First-principles data

r2SCAN+rVV10 gives a surface O atom (bonded to H and 2 Hf; accepting an H bond from O, donating an H bond to O; 0.2 Å below the adsorbate-free surface's top heavy atom) beside reacted HCOOH (split into CHO2 (on Hf) and H (on O)) on hydroxylated monoclinic HfO2(001), with 7.6 bridging OH per nm² (coverage 0.95 per nm²) (remark: other products may be lower) an oxygen–hydrogen bond length of 1.01 angstrom, a length of the shortest oxygen–hafnium bond of 2.12 angstrom, a d_max(O–Hf) of 2.13 angstrom, a hydrogen-bond distance to the H of the donor O–H group of 1.80 angstrom and a d(H···O) of the donated H-bond of 1.59 angstrom. RPBE on rescaled r2SCAN geometries predicts that fluorine trapped by the tantalum vacancy in N6Ta5 [P63/mcm] (lowest-energy Ta site, F coordinated by 2 Ta and 4 N, vacancy formation energy included, F referenced to F2 gas and Ta to the pure element) (remark: not checked against measurements; the real crystal is probably full of vacancies, unlike this ideal one; a site further from the vacancy may bind it more) has an E_sol (no ZPE) of -0.07 eV and a solution energy with zero-point vibrational energy (ZPVE) evaluated at the r2SCAN level of -0.01 eV. ωB97M-V/SMD//B3LYP-D4 predicts that the first transition state in the aqueous cleavage of the Ti-N bond of Ti(OOH)(OH)2-NHTi(OH)3 (a cluster model of titanium nitride in peroxide) by H3PO4 (3 further explicit waters, etchant at 1 mol/L, a path on which the metal first binds the new group; at this point: Ti-O forms) has a Wiberg bond index (WBI) for the incipient Ti–O bond of 0.16. PBEsol ΔSCF on r2SCAN+rVV10 geometries predicts that a C atom (bonded to 2 H, N and C; one of 2 alike) of intact adsorbed HNEt2 on bare Cu(111) (coverage 1.14 per nm²) (remark: not checked against measurements; the hole is probably overscreened in this small cell) has a core-level C 1s binding-energy shift (relative to C bonded to 2 H, N and C in gaseous HNEt2, after adding the adsorbate-free surface's work function) of -0.64 eV. r2SCAN+rVV10 predicts that the Ag(111) surface carrying 3.5 adsorbed hydrogen atoms per nm², with no termination before adsorption (lateral cell area of 0.86 nm²) (remark: from a provisional projection) has an initial-state average ICOHP of the back bonds to Ag left unbroken, for surface Ag that gains 1 added H neighbours of -0.62 eV and a mean ICOHP of remaining silver–silver back bonds after the modification at surface Ag attached to 1 added H of -0.58 eV. r2SCAN gives wurtzite AlN doped with Hf (6.25% of cation sites), charge-compensated by cation vacancies (2.08% of cation sites) ((0001) epitaxial film, -1% biaxial strain, alloy modeled by one Al44Hf3N48 SQS, polarization reversal of 48 formula units along the lowest path found without constraints) (remark: not checked against measurements) a polarization reversal barrier of 80.1 meV per formula unit. optB86b-vdW on r2SCAN geometries gives Zr at a substitutional site in Hf [P63/mmc] (remark: not checked against measurements) a Zr defect formation energy (reference: elemental bulk Zr) of 0.00 eV. rev-vdW-DF2 gives the reaction Ir(C2H4)2(acac)* → Ir(C2H4)2* + acac* on Ir(211) precovered with 7.7 CO per nm² (1.82 nm² cell, acac: acetylacetonate) (remark: the barrier may be too high, as the path starts above the reactants' lowest state; DFT didn't follow the whole path) a stretched Ir-O bond length in the TS geometry (bond breaking) of 2.19 angstrom, a magnitude of the TS imaginary frequency with the slab atoms held fixed of 77 cm-1, a total net Bader charge of the adsorbed species in the TS geometry of 0.35 e and a change in forward activation energy on including zero-point energy of -0.02 eV. DD-RSH-CAM gives Be on Zn's site in zinc-blende ZnS [F-43m] a shortest Be–S separation, defect charge 0 of 2.15 angstrom and an off-centre displacement of the Be atom at charge 0 of 0.01 angstrom. r2SCAN+rVV10 gives Sr5Ti4O13 in the Ruddlesden-Popper structure with potassium on strontium sites and tantalum on titanium sites (1 K and 1 Ta in 2 formula units) (lowest-energy configuration found, zero stress, SG C2, ideal RP-cell axes a ≤ b) (remark: not checked against measurements; the cell is polar, so this may be a frozen ferroelectric's response; includes local shifts around the defects) a P_ion (formal charges) of 4.9 μC/cm². r2SCAN predicts that Mg on the In site adjacent to O on the P site in zinc-blende InP [F-43m] (charge 0, C3v symmetry, local vibrational mode: the 4th highest of 4, 2-fold degenerate, in a phonon gap) has a modal KE fraction (nearby In, lower value of 2) of 0.03. PBEsol on r2SCAN geometries predicts that an extra Ca atom in silicon-rich hydrogenated amorphous silicon nitride (SiN:H) with 13% H (charge +2, Fermi level at mid-gap, mean over cells' lowest sites) (remark: not checked against measurements; the glass is a bond-switching model) has a formation energy in the Ca-rich limit (bulk Ca reference) of -0.88 eV and an E_sol vs. isolated Ca atom of -2.99 eV. PBEsol ΔSCF on r2SCAN+rVV10 geometries gives a Ti atom (in Br3Ti; bonded to 3 Br, and to 2 O of the surface) of the adsorbed product of the step O-H* + TiBr4 → O-TiBr3* + HBr on OH-terminated anatase TiO2(001) (4.7 terminal OH nm⁻²) (θ = 0.78 nm⁻²) (remark: not checked against measurements; the real surface's full reconstruction is left out; the product may have lower forms; less sure for a transition metal in a compound) a Ti 2p3/2 binding energy shift relative to Ti bonded to 4 Br in gas-phase TiBr4 of -1.16 eV. HSE06-D3(BJ)//r2SCAN+rVV10 with a ωB97M-V cluster correction gives the etch step (*Si)Ge(OH)3 + H2O(g) + H2O(g) → *SiH + Ge(OH)4(g) + H2O(g) (H2O breaking the last Ge-Si back bond, with a second H2O as the proton's relay; once the site has reacted with 2 H2O) on (2×1) Si0.5Ge0.5(100) with one hydrogen atom chemisorbed on each atom of the surface dimers (initial coordination shell of the reacting Ge: 3 O at 1.78, 1.79 and 1.80 Å plus 1 Si at 2.40 Å, scissile bond 2.40 Å, supercell area 1.22 nm²) (remark: not checked against measurements; one random arrangement of the alloy) a ΔE_ads of the co-adsorbed reactant pair (negative if favorable) of -0.89 eV. HSE06 gives Al on Si's site next to interstitial H in HfSiO4 [I41/amd] (charge -1, spin 1/2, about C1 symmetry, nucleus: O with 1 Al at 1.75 Å, 1 H at 1.90 Å and 2 Hf at 2.04 to 2.20 Å, 1.9 Å from the atom with the most spin) (remark: this charge is never the stable one) a Fermi contact hyperfine coupling a_iso of ¹⁷O of -62.1 MHz, an anisotropic ¹⁷O hyperfine coupling constant b (A∥ = a + 2b) of -20.4 MHz, a ¹⁷O nuclear quadrupole coupling e²Qq/h of 0.82 MHz, an EFG asymmetry parameter η of 0.74, an atomic spin population (Voronoi partitioning) of 0.118 electrons and a l = 0 projected spin population in the atom's PAW sphere of 0.008 electrons. LAK on r2SCAN geometries predicts that a Ga atom (bonded to 5 O; 3.04 Å from the defect) at interstitial H (charge -1; as H on metal; nearest metals Ga at 1.7 Å, In at 1.9 Å, Ga at 3.0 Å, Ga at 3.3 Å and In at 3.3 Å) in amorphous In-Ga oxide (In:Ga = 1:2) (remark: such values missed their lab check; a learned potential made the glass; usually not the lowest form at this charge) has a ⁷¹Ga QCC (C_Q) of 15.6 MHz. ωB97M-V//ωB97X-D3(BJ) gives the gas-phase ion-pair formation e⁻ + Pt(OH)(hfac) → Pt(hfac)⁺ + OH⁻ + e⁻ (hfac: hexafluoroacetylacetonato) (remark: not checked against measurements) a thermochemical reaction threshold ΔE(0 K) of 9.89 eV. r2SCAN+rVV10 predicts that zinc- and hafnium-codoped wurtzite GaN, with 8.33% and 8.33% of cation sites occupied, respectively ((0001)-oriented film at 0% epitaxial strain, biaxial, one Ga40Zn4Hf4N48 special quasirandom structure, uniform switching through the hexagonal layered (h-BN-type) phase) (remark: this method missed its lab check; real films switch at far lower fields) has an intrinsic Ec from the steepest slope of the path (forward) of 37.0 MV/cm and an intrinsic coercive field from max. dE/dP along the path, backward switching of 36.7 MV/cm. r2SCAN+rVV10 on rev-vdW-DF2 geometries gives an ordered monolayer of the alkyne C20H38 (C-H* + R-C≡CH → C-CH=CHR*, R = octadecyl) on diamond(111) fully terminated by H, one H per top-layer C atom (coverage 3.65 molecules nm⁻², 1 per surface cell) (remark: this kind of calculation missed its lab check; such changes were mostly too negative) a coating-induced vacuum level shift without band bending of -0.43 eV. HISS gives Sb on Y's site in cubic Y2O3 [Ia-3] (on the Y site with 6 O neighbours at a mean 2.28 Å, net spin 1 μB at charge +1 and 0 μB at charge 0) (remark: one charge is never the lowest (negative U)) a ΔQ (+1/0) of 2.83 amu^½ Å and a largest single-atom relaxation between charge states +1 and 0 of 0.34 angstrom. HISS gives an As dangling bond (backed by one As, one Ga and one In) near the interface of Al2O3 on As-terminated In0.5Ga0.5As(001) (1.4 Å into the In0.5Ga0.5As from interface 2, the lower As-terminated (001) face of In0.5Ga0.5As against Al2O3, total charge 0, reaction: As-H → H in one of that atom's back bonds) (remark: one path at one site in one model; the bonds that change differ from those named; the reactants have a lower arrangement; not checked against measurements) an energy of the initial state relative to the neutral passivated site alone of 0.36 eV. r2SCAN+rVV10 gives the reaction BCl* → B* + Cl* (decomposition of an adsorbed fragment; the group's Cl moves to a surface Ge atom that is two bonds from its site) bridging the two atoms of one dimer (Ge and Ge) on otherwise uncovered germanium (001) surface with 2×1 periodicity (2.56 nm² slab cell) a Cl-Ge bond length of the newly formed bond in the product of 2.22 angstrom. PBEsol on r2SCAN geometries predicts that Fe at a substitutional site in W [Pm-3n] (lowest-energy inequivalent site) (remark: not checked against measurements) has a Fe defect formation energy (reference: elemental bulk Fe) of 0.34 eV. RPBE on r2SCAN+rVV10 geometries gives one Pt atom on free-standing monolayer 1H-MoS2 with one S vacancy in the upper face, at 6% biaxial tension (remark: the same calculation in r2SCAN+rVV10 missed its lab check) an energy of the lowest-energy site referenced to the adatom on the pristine sheet of -2.85 eV and an energy relative to an adatom on the pristine sheet at the transition state for passing through of -0.35 eV.